Computed values

compound	symmetry	system	theory	remark	conductance per unit width in the ballistic limit [G₀/nm]	ballistic conductance per unit cross-sectional area [×10¹⁵ S/m²]	ballistic conductance per unit area relative to bulk	conductivity normalised by its bulk value at the same constant τ	percentage of ballistic conductance carried by majority-spin electrons [%]
CoSi	P2₁3	self-supporting film (orientation (100), thickness 0.66 nm), 12 atomic layers, both faces Co/Si-terminated and cut 0.87 Å above the next Co/Si layer, with 5.2 F atoms/nm² adsorbed in an ordered layer on the top face, 300 K, current along the more conductive in-plane <100> axis	RPBE on rescaled r2SCAN geometries	not checked against measurements; functionals differ widely on its moments	2.27	0.263	3.50	3.83	90